Simulation summary

Formula  Functional  Remark  Result
Ta adatom on Ir(110)  transition-state theory on RPBE with PBEsol's prefactor  the same calculation in r2SCAN+rVV10 missed its lab check on barriers; the prefactor is assumed, and may be tenfold off  adatom-surface atom exchange rate per path at 25 °C 0.065 s⁻¹; adatom-surface atom exchange rate per path at 100 °C 32 s⁻¹; adatom-surface atom exchange rate per path at 250 °C 37000 s⁻¹; adatom-surface atom exchange rate per path at 400 °C 1.8e+06 s⁻¹
single W adatom on Ta(110) with Ga in a quarter of its top layer  transition-state theory on PBEsol with r2SCAN+rVV10's prefactor  not checked against measurements; the added element's arrangement is assumed; the prefactor is assumed, and may be tenfold off  adatom-surface atom exchange rate per path at 25 °C 1.7e-05 s⁻¹; adatom-surface atom exchange rate per path at 100 °C 0.051 s⁻¹; adatom-surface atom exchange rate per path at 250 °C 470 s⁻¹; adatom-surface atom exchange rate per path at 400 °C 74000 s⁻¹
one Cu atom adsorbed on Al(111) containing 25 at.% Cu in the topmost layer  transition-state theory on RPBE with r2SCAN+rVV10's prefactor  not checked against measurements; the adatom is partly embedded, or the surface buckles under it; the added element's arrangement is assumed; the prefactor is assumed, and may be tenfold off  adatom-surface atom exchange rate per path at 25 °C 8.6e+06 s⁻¹; adatom-surface atom exchange rate per path at 100 °C 1.2e+08 s⁻¹; adatom-surface atom exchange rate per path at 250 °C 2.5e+09 s⁻¹; adatom-surface atom exchange rate per path at 400 °C 1.3e+10 s⁻¹
single Ir adatom on 3% biaxially tensile-strained Pt(111)  transition-state theory on PBEsol  not checked against measurements; functionals disagree on its spin; the prefactor is assumed, and may be tenfold off  adatom-surface atom exchange rate per path at 25 °C 7.5 s⁻¹; adatom-surface atom exchange rate per path at 100 °C 1700 s⁻¹; adatom-surface atom exchange rate per path at 250 °C 800000 s⁻¹; adatom-surface atom exchange rate per path at 400 °C 2.4e+07 s⁻¹
a single Sb adatom on Rh(110)  transition-state theory on r2SCAN+rVV10 with PBEsol's prefactor  this method missed its lab check on barriers; the slab's magnetism may be an artefact; the prefactor is assumed, and may be tenfold off  adatom-surface atom exchange rate per path at 25 °C 1.2e-06 s⁻¹; adatom-surface atom exchange rate per path at 100 °C 0.0052 s⁻¹; adatom-surface atom exchange rate per path at 250 °C 74 s⁻¹; adatom-surface atom exchange rate per path at 400 °C 15000 s⁻¹
Ta adatom on Pd(100)  transition-state theory on PBEsol  the same calculation in r2SCAN+rVV10 missed its lab check on barriers; the adatom is metastable, as it's lower once it enters or rearranges the surface; the prefactor is assumed, and may be tenfold off  adatom-surface atom exchange rate per path at 25 °C 1.5e+08 s⁻¹; adatom-surface atom exchange rate per path at 100 °C 1.1e+09 s⁻¹; adatom-surface atom exchange rate per path at 250 °C 1.1e+10 s⁻¹; adatom-surface atom exchange rate per path at 400 °C 3.8e+10 s⁻¹
Ir adatom on Au(100)  transition-state theory on PBEsol with r2SCAN+rVV10's prefactor  the same calculation in r2SCAN+rVV10 missed its lab check on barriers; the adatom is metastable, as it's lower once it enters or rearranges the surface; functionals disagree on its spin; the prefactor is assumed, and may be tenfold off  adatom-surface atom exchange rate per path at 25 °C 8.5e+09 s⁻¹; adatom-surface atom exchange rate per path at 100 °C 2.8e+10 s⁻¹; adatom-surface atom exchange rate per path at 250 °C 1.1e+11 s⁻¹
a single Pt adatom on Mg(0001)  transition-state theory on r2SCAN+rVV10  this method missed its lab check on barriers; the search for paths was incomplete; the adatom is metastable, as it's lower once it enters or rearranges the surface; a saddle lies slightly off the traced path; the prefactor is assumed, and may be tenfold off  adatom-surface atom exchange rate per path at 25 °C 6.1e+08 s⁻¹; adatom-surface atom exchange rate per path at 100 °C 4.9e+09 s⁻¹; adatom-surface atom exchange rate per path at 250 °C 5.7e+10 s⁻¹; adatom-surface atom exchange rate per path at 400 °C 2.4e+11 s⁻¹
Ge adatom on Fe(100)  transition-state theory on RPBE  the same calculation in r2SCAN+rVV10 missed its lab check on barriers; the prefactor is assumed, and may be tenfold off  adatom-surface atom exchange rate per path at 25 °C 0.035 s⁻¹; adatom-surface atom exchange rate per path at 100 °C 23 s⁻¹; adatom-surface atom exchange rate per path at 250 °C 36000 s⁻¹; adatom-surface atom exchange rate per path at 400 °C 2.2e+06 s⁻¹
W adatom on Ag(110)  transition-state theory on PBEsol with r2SCAN+rVV10's prefactor  the same calculation in r2SCAN+rVV10 missed its lab check on barriers; the adatom is metastable, as it's lower once it enters or rearranges the surface; the prefactor is assumed, and may be tenfold off; only a scale, as the barrier is under 3 kT  adatom-surface atom exchange rate per path at 100 °C 1.2e+11 s⁻¹; adatom-surface atom exchange rate per path at 250 °C 2.9e+11 s⁻¹; adatom-surface atom exchange rate per path at 400 °C 4.6e+11 s⁻¹
Nb adatom on Cu(110)  transition-state theory on r2SCAN+rVV10  this method missed its lab check on barriers; the adatom is metastable, as it's lower once it enters or rearranges the surface; functionals disagree on its spin; the prefactor is assumed, and may be tenfold off; only a scale, as the barrier is under 3 kT  adatom-surface atom exchange rate per path at 400 °C 1.2e+11 s⁻¹
a single Os adatom on W(100)  transition-state theory on RPBE with r2SCAN+rVV10's prefactor  the same calculation in r2SCAN+rVV10 missed its lab check on barriers; the prefactor is assumed, and may be tenfold off  adatom-surface atom exchange rate per path at 25 °C 3.4e-17 s⁻¹; adatom-surface atom exchange rate per path at 100 °C 2.1e-11 s⁻¹; adatom-surface atom exchange rate per path at 250 °C 8e-05 s⁻¹; adatom-surface atom exchange rate per path at 400 °C 0.36 s⁻¹